| crystal | symmetry | case | functional | remark | result |
|---|---|---|---|---|---|
| Er1 Mg3 Ni8(11-20) | R3m, #160 | non-spin-polarized | r²SCAN | - | work function Φ 4.08 eV |
| Ba2(BO3)Br | P-3m1 | - | r²SCAN | - | magnetic moment per atom 0.00 μB/atom |
| Ni5GaAs | P4/mmm | - | r²SCAN | - | D$_{calc}$ 8.73 g/cm^3; E$_{hull}$ (compound itself excluded from the hull) -18 meV/atom; cohesive energy 4.42 eV atom⁻¹; electronic density of states at the Fermi level N(E$_F$) 0.15 per eV per atom |
| Au1 Mn1 | P4/mmm, #123 | - | r²SCAN | - | V/N 16.4 Å^3/atom |
| Bi1 Cu7 O12 | Im-3, #204 | - | r2SCAN+U | - | enthalpy of formation -0.63 eV atom⁻¹ |
| Cd1 Mg1 P4 Si2 | I-4, #82 | - | AFQMC on cohesion (with the RPA's size correction) | - | auxiliary-field QMC cohesive energy E$_{coh}$ 3.69 eV atom⁻¹; correlation fraction of the cohesive energy (E$_{coh}$^corr/E$_{coh}$) 45 % |
| Al2 Cu1 Mn1 | P4/mmm, #123 | - | r²SCAN | - | largest local moment 3.05 μ_B; μ_0M_s 0.00 T; magnitude of the spin polarisation of the Fermi-level density of states 0.00 %; FM stabilisation energy against the most favourable competing order -22 meV per magnetic atom |
| pentlandite-type Co$_9$Se$_8$ | - | - | r²SCAN | the magnetic order is undecided | largest local moment 1.28 μ_B; μ_0M_s 0.02 T; magnitude of the spin polarisation of the Fermi-level density of states 18 % |